Calculated properties

[PBEsol] CoPd3Cu2Sn6 (space group P-3m1), -3% uniaxial strain along [0001], other dimensions held: avg. NN distance rNN = 2.570 Å, minimum first-shell coordination distance d_min of Co = 2.398 Å, first-shell Co bond distance (max.) = 2.584 Å
[PBEsol] Hf3S4Se2, nanosheet: avg. NN distance rNN = 2.553 Å, thickness between the outermost atoms = 3.283 Å, a-axis lattice constant = 3.638 Å, mean distance d_avg of the 6 nearest atoms from the Hf site = 2.575 Å
[PBE] NiPt3Si4 (space group Pm), +3% equibiaxial strain in (001), other strain components zero: avg. NN distance rNN = 2.414 Å, minimum first-shell coordination distance d_min of Ni = 2.394 Å, first-shell Ni bond distance (max.) = 2.930 Å
[PBE+D3(BJ)] S8VW3 (space group Pmm2), strained +3.6% in shear between [001] and [100]: avg. NN distance rNN = 2.370 Å, minimum first-shell coordination distance d_min of V = 2.328 Å, first-shell V bond distance (max.) = 2.363 Å